DFT results

r²SCAN gives an O atom (bonded to 1 Ga and 3 Zn; to 1 Ga and 2 Zn without the defect; 3.20 Å from the defect) at an O vacancy holding two H (charge 0; as two H on metals; the missing O was bonded to 2 Ga and 2 Zn; nearest metals Ga at 1.8 Å, Zn at 2.1 Å, Ga at 2.7 Å, Zn at 2.7 Å and Zn at 3.6 Å) in a-InGaZnO₄ at a low density of 5.24 g/cm³ (remark: not checked against measurements; a learned potential made the glass; includes a lasting rearrangement of the glass; with the core hole its sign may differ) an initial-state O 1s binding-energy shift (relative to its element's mean in the defect-free film) of -0.20 eV and an initial-state O 1s binding-energy shift (relative to the same atom without the defect) of 0.30 eV.

r²SCAN gives an O atom (bonded to 4 In; 2.99 Å from the defect) at interstitial H (charge -1; as H on metal; nearest metals In at 1.8 Å, In at 1.9 Å, Ga at 2.8 Å, In at 3.4 Å and Ga at 3.5 Å) in amorphous multicomponent oxide with In, Ga and Zn cations in a mole ratio of 2:1:1 (remark: not checked against measurements; a learned potential made the glass; usually not the lowest form at this charge; without the cell's charged background, about 0.2 eV higher per unit of positive charge; with the core hole its sign may differ) an initial-state O 1s binding-energy shift (relative to its element's mean in the defect-free film) of -0.20 eV and an initial-state O 1s binding-energy shift (relative to the same atom without the defect) of -0.14 eV.

r²SCAN gives an O atom (bonded to 1 In, 2 Ga and 1 Zn; to 1 In, 1 Ga and 1 Zn without the defect; 2.51 Å from the defect) at interstitial H (charge -1; as a hydroxyl; nearest metals Zn at 2.5 Å, In at 2.7 Å, In at 2.7 Å, In at 2.9 Å and Ga at 3.1 Å) in amorphous In-Ga-Zn oxide (In:Ga:Zn = 4:2:3) (remark: not checked against measurements; a learned potential made the glass; it may ionize in a larger cell; metals trap two of the electrons, and in HSE06 such forms are almost never as stable as charge +1; without the cell's charged background, about 0.2 eV higher per unit of positive charge; with the core hole its sign may differ) an initial-state O 1s binding-energy shift (relative to its element's mean in the defect-free film) of 0.19 eV and an initial-state O 1s binding-energy shift (relative to the same atom without the defect) of 0.15 eV.

r²SCAN predicts that an O atom (bonded to 2 Ga and 1 Zn; 2.07 Å from the defect) at interstitial H (charge +1; as a hydroxyl; nearest metals Ga at 2.3 Å, Zn at 2.4 Å, Zn at 2.7 Å, Zn at 2.7 Å and Ga at 3.2 Å) in amorphous multicomponent oxide with In, Ga and Zn cations in a mole ratio of 1:3:2 (remark: not checked against measurements; a learned potential made the glass; without the cell's charged background, about 0.2 eV higher per unit of positive charge; with the core hole its sign may differ) has an initial-state O 1s binding-energy shift (relative to its element's mean in the defect-free film) of 0.48 eV and an initial-state O 1s binding-energy shift (relative to the same atom without the defect) of 0.21 eV.